| Formula | Symmetry | Theory | Remark | ΔE vs. Pnnm order [meV per atom] |
|---|---|---|---|---|
| WSeTe | Cmc21 | GGA-PBE | doubtful: it includes the strain energy of another functional's geometry | 14.16 |